{"compound": "clean (110) facet of Mo", "system": "reaction CH3O3S* → CH3O2S* + O* at a full inhibitor layer of methanesulfonic acid (bound by MeSO3H → CH3SO3* + ½ H2; 5.9 per nm²), 1.54 nm² cell", "method": "transition-state theory on r²SCAN+rVV10", "remark": "this method missed its lab check on layers' densities and losses; the products may lie far above their lowest places; with estimated vibrations", "common logarithm of the rate coefficient for the reverse process (per second) at 250 °C": 4.4}